| Formula | Space group | System | Theory | Remark | VBM depth below vacuum [eV] |
|---|---|---|---|---|---|
| ZrBrCl | R3m | 2D slab, 3-layer | N12-SX | doubtful | 4.23 |
| BaAg2GeS4 | I222 | (001) surface, 4.0 Å film | HLE17 | - | 6.85 |